First-principles data

According to transition-state theory on r2SCAN+rVV10 (no better than guessing on published processes), the initial uptake of bis(cyclopentadienyl)cobalt after the inhibitor (dimethylamino)trimethylsilane (100 Pa; a full layer wherever it stays) on pristine Co(0001) compared to a-SiO2 with a surface OH density of 4.1 per nm² (precursor partial pressure 10 Pa) (remark: this method missed its lab check on sticking probabilities; first steps on ideal surfaces, not a film's selectivity; one patch of a glass that a learned potential made; the slab has a lower form; this approach missed its lab check on selectivity; uptake on Co(0001) may be too high; uptake on SiO2 is rough) has a decadic logarithm of the uptake rate ratio r(Co(0001))/r(SiO2) at 150 °C of 29.3 and a decadic logarithm of the uptake rate ratio r(Co(0001))/r(SiO2) at 250 °C of 23.7.